Calculated properties

1. LuPd2Zn (Fm-3m): r2SCAN density 11.10 g/cm3, energy above the convex hull of competing phases 49 meV/atom, E_coh per atom 4.27 eV per atom, DOS at E_F 0.50 per eV per atom
2. Sr(IO₃)₂ (Fdd2): r²SCAN+rVV10 ΔH_f -1.17 eV per atom [observed: Sr(IO3)2 (triclinic, P-1): formation enthalpy -1060 kJ/mol]